First-principles data

Crystal	Symmetry	Case	Method	Remark	Result
RuCaP	-	(100) surface slab, ca. 12 Å thick, in the ordered crystal's own setting	DFT (PBEsol)	-	lattice constant a 4.023 Å; lattice constant b 6.788 Å; mean distance to the nearest neighbour 2.512 Å; height between the outermost atoms 10.82 Å
YbHg	Pm-3m	Lu substituting for Yb, 1 in 16	DFT (PBEsol)	-	lattice constant a 3.659 Å; mean distance from the doped site to its 8 nearest neighbours 3.127 Å; change in volume per atom -0.432 %
tetragonal Al$_2$MgSe$_4$	I$\bar{4}$	-	DFT (r2SCAN)	-	lattice constant a 5.770 Å; lattice constant c 10.75 Å
monoclinic AgAuC$_4$N$_4$	P2/c	Hg incorporated on the Ag sublattice, 1 out of 4	DFT (r2SCAN)	-	lattice constant a 5.911 Å; lattice constant b 5.392 Å; lattice constant c 13.43 Å; mean distance from the doped site to its 4 nearest neighbours 2.510 Å; change in volume per atom 1.502 %
beta-V$_2$Cu$_3$O$_8$	-	Ru incorporated on the vanadium sublattice, 1 out of 4	DFT (r2SCAN)	not the ground state; doubtful	lattice constant a 6.296 Å; lattice constant b 7.960 Å; lattice constant c 6.410 Å; mean distance from the doped site to its 4 nearest neighbours 1.792 Å; change in volume per atom 0.900 %
trigonal TaZr$_2$C$_2$N	P3m1	B incorporated on the C sublattice (next to 3 Ta and 3 Zr), 1 out of 8	DFT (r2SCAN)	-	lattice constant a 3.257 Å; lattice constant c 7.980 Å; mean distance from the doped site to its 6 nearest neighbours 2.290 Å; change in volume per atom 0.869 %
LaCrF6	Fm-3m	-	DFT (PBEsol)	-	lattice constant a 8.422 Å
trigonal Pd$_3$K$_3$Rb$_3$SiC$_5$	P31m	pair arrangement: intermediate	hybrid DFT (HSE06)	-	lattice constant a 9.326 Å; lattice constant c 11.20 Å; shortest distance between the two Si atoms 4.233 Å
PdRhLaSbAs	-	(100) surface slab, ca. 9 Å thick, in the ordered crystal's own setting	DFT (PBEsol)	-	lattice constant a 4.469 Å; lattice constant b 10.07 Å; mean distance to the nearest neighbour 2.633 Å; height between the outermost atoms 7.187 Å
tetragonal Al$_4$NiRh$_5$	P4/mmm	-	DFT (r2SCAN)	-	lattice constant a 2.973 Å; lattice constant c 14.78 Å
trigonal InAg$_6$Sr$_2$	P$\bar{3}$m1	-	DFT (r2SCAN)	-	lattice constant a 6.210 Å; lattice constant c 6.251 Å; density 7.455 g/cm³; mean distance to the nearest neighbour 2.930 Å; mean distance from Sr to its 18 nearest neighbours 3.578 Å
tetragonal Ni$_3$CoFe$_6$	P4mm	-	DFT (r2SCAN)	-	lattice constant a 2.502 Å; lattice constant c 18.18 Å